First-principles data

formula & case & theory & remark & result \\
\hline
reaction Cu(P(CH3)3)(Cp)* → Cu(Cp)* + P(CH3)3* on Al/Cu-terminated θ-CuAl2(101) & - & harmonic transition-state theory on rev-vdW-DF2 & this method missed its lab check on barriers & log₁₀(k_−1/s⁻¹), reverse step, per site with θ = 1 for each reacting adsorbate, T = 300 °C 1.8; log10 of the probability of reaction per surface impingement from the gas at 300 °C 0.0 \\
reaction CoCp2* → Co(cyclo[CCHCHCHCH])(Cp)* + H* on Co/Si-terminated CoSi(100) & - & harmonic transition-state theory on RPBE//rev-vdW-DF2 & an adsorbate's ring lies on the surface, and has nearly left its metal & log₁₀(k_−1/s⁻¹), reverse step, per site with θ = 1 for each reacting adsorbate, T = 300 °C 10.2 \\
the reaction NiCp(NO)* + H* → Ni(NO)* + CpH* on Ni(111) & - & harmonic transition-state theory on optB88-vdW//rev-vdW-DF2 & the same calculation in rev-vdW-DF2 missed its lab check on barriers; a ligand is bound by another atom than usual; the path's real top is probably higher; only an estimate, as no saddle converged & log₁₀(k_−1/s⁻¹), reverse step, per site with θ = 1 for each reacting adsorbate, T = 300 °C 7.6 \\
the reaction SiH4* + F* → SiH3* + HF* on Si-terminated C54-TiSi2(111) precovered with 15.4 F per nm² & 1.36 nm² cell & harmonic transition-state theory on RPBE//rev-vdW-DF2 & the surface itself rearranges; the layer rearranges into a lower form than its reference; the layer has a lower arrangement that the search missed; may include a further rebuilding of the surface; the products may have a lower form, or attract; a lower path may have been missed; may be too fast, as any rise to the separated fragments isn't counted & log₁₀(k_−1/s⁻¹), reverse step, per site with θ = 1 for each reacting adsorbate, T = 300 °C 12.4 \\
SiH4* decomposition to SiH3* and H* on the (10-15) face of ruthenium carrying 1.8 acetylacetonate groups per square nanometer & 1.69 nm² cell, acac: acetylacetonate & harmonic transition-state theory on optB88-vdW//rev-vdW-DF2 & the same calculation in rev-vdW-DF2 missed its lab check on clean surfaces' barriers & log₁₀(k_−1/s⁻¹), reverse step, per site with θ = 1 for each reacting adsorbate, T = 300 °C 11.1; decadic logarithm of the reactive sticking coefficient at 300 °C in the absence of blocking by the layer 0.0 \\
cyclo[C(CH3)(SiCl3)CHCHCHCH]* → cyclo[C(CH3)(SiCl2)CHCHCHCH]* + Cl* on the Si-terminated HfSi(210) surface (b < c < a setting) & - & harmonic transition-state theory on RPBE//rev-vdW-DF2 & - & log₁₀(k_−1/s⁻¹), reverse step, per site with θ = 1 for each reacting adsorbate, T = 300 °C -10.2; log10 of the probability of reaction per surface impingement from the gas at 300 °C -18.7 \\
reaction Zr(MeCp)2* → Zr(cyclo[C(CH3)CHCCHCH])(MeCp)* + H* on Al-terminated D023-ZrAl3(110) & - & harmonic transition-state theory on optB88-vdW//rev-vdW-DF2 & the same calculation in rev-vdW-DF2 missed its lab check on barriers; an adsorbate's ring lies on the surface, and has nearly left its metal; the barrier may be too low, as DFT didn't follow the whole path & log₁₀(k_−1/s⁻¹), reverse step, per site with θ = 1 for each reacting adsorbate, T = 300 °C 3.4 \\
the reaction Mo(C6H6)* → Mo* + C6H6* on Mo(321) & - & harmonic transition-state theory on rev-vdW-DF2 & this method missed its lab check on barriers & log₁₀(k_−1/s⁻¹), reverse step, per site with θ = 1 for each reacting adsorbate, T = 300 °C 10.1 \\
decomposition of Zn(Me-amd)(C2H5)* to Zn(C2H5)* + Me-amd* on the (0001) face of Co & Me-amd: N,N'-dimethylacetamidinate & harmonic transition-state theory on optB88-vdW//rev-vdW-DF2 & the same calculation in rev-vdW-DF2 missed its lab check on barriers; no saddle, as the path falls straight to the products; a reactant or product has no intact minimum & log₁₀(k_−1/s⁻¹), reverse step, per site with θ = 1 for each reacting adsorbate, T = 300 °C 6.9 \\
reaction Si3H8* → SiH3SiH2* + SiH3* on Ni/Si-terminated NiSi(111) precovered with 1.3 iPr-amd per nm² & 1.54 nm² cell, iPr-amd: N,N'-diisopropylacetamidinate & harmonic transition-state theory on r²SCAN+rVV10//rev-vdW-DF2 & the same calculation in rev-vdW-DF2 missed its lab check on clean surfaces' barriers; the layer rearranges into a higher form than its reference, and a lower one may exist & log₁₀(k_−1/s⁻¹), reverse step, per site with θ = 1 for each reacting adsorbate, T = 300 °C -4.7; decadic logarithm of the reactive sticking coefficient at 300 °C in the absence of blocking by the layer -2.4 \\
reaction RhCp(CO)2* + O* → Rh(CO)2* + cyclo[CH(O)CHCHCHCH]* on Rh(111) & - & harmonic transition-state theory on r²SCAN+rVV10//rev-vdW-DF2 & the same calculation in rev-vdW-DF2 missed its lab check on barriers; a ligand is bound by another atom than usual; only an estimate, as no saddle converged; the slab's lower magnetic state isn't used & log₁₀(k_−1/s⁻¹), reverse step, per site with θ = 1 for each reacting adsorbate, T = 300 °C -1.8 \\
reaction Ir(EtCp)(chd)* → Ir(EtCp)* + chd* on Ir(100) & chd: 1,3-cyclohexadiene & harmonic transition-state theory on RPBE//rev-vdW-DF2 & a much lower path may exist; DFT didn't follow the whole path & log₁₀(k_−1/s⁻¹), reverse step, per site with θ = 1 for each reacting adsorbate, T = 300 °C -48.7; log10 of the probability of reaction per surface impingement from the gas at 300 °C -37.7 \\